DFT results

## sapphire (Al2O3), Pt dopant on an Al site (PtAl), charge -3, Pt relaxed off the site
GGA-PBEsol results
Pt–O distance (4th nearest O among the neighbors of Pt and of its original site): 2.69 Å
Pt–O stretching force constant for the 4th nearest O among the neighbors of Pt and of its initial site: 2.9 eV/Å²
Pt–O distance (5th nearest O among the neighbors of Pt and of its original site): 2.95 Å
Pt–O stretching force constant for the 5th nearest O among the neighbors of Pt and of its initial site: 1.1 eV/Å²
Pt–O distance (6th nearest O among the neighbors of Pt and of its original site): 2.96 Å
Pt–O stretching force constant for the 6th nearest O among the neighbors of Pt and of its initial site: 0.8 eV/Å²